DFT results

- polar o-ZrO2 co-doped on the cation sublattice with Ge (6.25%) and Ti (6.25%), fully relaxed Zr28Ge2Ti2O64 supercell, one special quasi-random structure: r2SCAN+rVV10 (remark: the polar phase is strongly distorted) effective number of nearest neighbors of Ge 5.0, mean bond length of germanium atoms 1.877 Å, effective number of nearest neighbors of Zr 6.3, mean bond length of zirconium atoms 2.127 Å, effective number of nearest neighbors of Ti 5.2, mean bond length of titanium atoms 1.951 Å